Crystal & Symmetry & System & Functional & Remark & Result \\
\hline
zincblende CdTe & - & ε = +3% along [001], all other strain components zero & Stillinger-Weber (force field) & - & energy relative to the unstrained cell 4.192 meV/atom; uniaxial stress, positive in tension 1.284 GPa \\
fluorite-type PtGa$_2$ & No. 225 & (110) biaxial strain, ε$_∥$ = +2%, ε$_⊥$ = 0 & PBE & doubtful & energy relative to the unstrained cell 10.56 meV/atom \\
cristobalite-type BPO4 & I-4 & +1.5% biaxial strain in the (001) plane & LDA & - & energy relative to the unstrained cell 1.167 meV/atom; mean in-plane stress, positive in tension 1.213 GPa \\
cubic BAs & No. 216 & (001) biaxial strain, ε$_∥$ = +3%, ε$_⊥$ = 0 & PET-OMat-S (machine-learned potential) & - & energy relative to the unstrained cell 23.11 meV/atom; mean in-plane stress, positive in tension 8.329 GPa \\
wurtzite ZnO & No. 186 & ε = +2% along [0001], all other strain components zero & LDA+U & - & energy relative to the unstrained cell 2.570 meV/atom \\
C15 ZrMo$_2$ & No. 227 & +2.4% biaxial strain parallel to (001) & EAM (force field) & - & energy relative to the unstrained cell 22.21 meV/atom; mean in-plane stress, positive in tension 7.975 GPa \\
zincblende ZnS & No. 216 & under +4.5% shear between [001] and [110] & Stillinger-Weber (force field) & - & energy relative to the unstrained cell 3.194 meV/atom; shear stress 1.233 GPa \\
fcc Ir & - & under +1.8% shear between [001] and [110] & SevenNet-l3i5 (machine-learned potential) & - & energy relative to the unstrained cell 2.383 meV/atom; shear stress 2.923 GPa \\